Simulation summary

When B at an interstitial site in zincblende Si0.5Ge0.5 (space group F-43m) (alloy with ordered site occupancy, spin-only moment 1 μ_B at charge state 0, 0 μ_B at charge state -1, higher-energy metastable configuration at charge state 0) is calculated with HSE06 hybrid DFT (remark: one charge is never the lowest (negative U)), the transition level above valence band (0/-1) is 0.47 eV and the transition level below conduction band (0/-1) is 0.62 eV.

When Ti on Zr's site in ZrN (space group Fm-3m) (rich limits set by the pure elements or spontaneous vacancies, ignoring other compounds) is calculated with optB86b-vdW on r2SCAN geometries (remark: not checked against measurements), the solution energy (Zr-rich, Ti from bulk Ti) is 0.04 eV and the solution energy (N-rich, Ti from bulk Ti) is -2.78 eV.

We ran PBE0-D3(BJ)//ωB97X-D3(BJ) on gaseous GaCl2I (name: dichloroiodogallium) (remark: not checked against measurements) and found that its adiabatic ionization energy is 9.81 eV and its adiabatic electron affinity is 2.03 eV.

When the gas-phase dissociative ionization e⁻ + Hhfac → CF3C(OH)CHCO + CF3⁺ + 2 e⁻ (parent molecule: hexafluoroacetylacetone (enol)) is calculated with r2SCAN-D4//ωB97X-D3(BJ), the thermochemical threshold energy at 0 K is 12.64 eV.